AlInP2 in P-4m2, +1.5% equibiaxial strain in (100) by DFT (PBEsol) -> lowest zone-centre optic mode frequency (negative when imaginary) 60.81 cm⁻¹
Ag2Sc2C in R-3m by PET-OMat-S (machine-learned potential) -> formation enthalpy -0.33 eV/atom
NbSr2O4 in I4/mmm, -1% [110] uniaxial strain by r2SCAN+SOC -> cell volume per atom 14.5 Å^3/atom
AlCsTe2 in Ama2 by DFT (r2SCAN) (remark: without LO-TO splitting) -> top zone-centre optical mode 366 cm⁻¹
Li2Ba2ZrS5 in C2/m by DFT (PBEsol) -> hole conductivity effective mass (directional harmonic mean) 0.609 m_e, isotropic shear modulus μ (Hill approximation) 26.39 GPa, Young's modulus E in the Hill approximation 66.33 GPa, VRH Poisson's ratio 0.257, longitudinal sound speed in the polycrystalline material 4.500 km s⁻¹
Y3InN in Pm-3m by DFT (PBEsol) -> cell volume per atom 21.6 Å^3/atom
Al2Co3V in P4/mmm, at the lattice parameters of ZrCo3Al2 by SevenNet-0 (machine-learned potential) (remark: without LO-TO splitting) -> top zone-centre optical mode 263 cm⁻¹
CdPt3 in Cmmm by DFT (r2SCAN) -> cell volume per atom 16.0 Å^3/atom
Li2PtCa in P4/mmm by BLYP -> calculated energy band gap 0.00 eV
GaBP2 in P-4m2 by PET-OMAD-S (machine-learned potential) -> lowest zone-centre optic mode frequency (negative when imaginary) 157.9 cm⁻¹
TiBaP2S8 in P-3 by hybrid DFT (HSE06) -> unit cell dimension a 5.947 Å, unit cell dimension c 8.726 Å, theoretical density 3.129 g/cm³, nearest-neighbor distance averaged over all atoms 2.188 Å, mean P–neighbor distance (4 nearest neighbors) 2.050 Å
CrRbS2 in R3m, (10-10) biaxial strain, ε_∥ = +2%, ε_⊥ = 0 by PBEsol0 -> lowest zone-centre optic mode frequency (negative when imaginary) 78.76 cm⁻¹
Co4CdInGe4 in C2/m by DFT-LDA -> cell volume per atom 14.5 Å^3/atom
GeSiS2Se2 in C2 by DFT (r2SCAN) -> electron effective mass 0.74 m_e
GaTaSeCl4 in C2 by DFT (PBEsol) (remark: without LO-TO splitting) -> top zone-centre optical mode 356 cm⁻¹
CSi3 in Fmm2 by PET-OMAD-S (machine-learned potential) -> cell volume per atom 15.3 Å^3/atom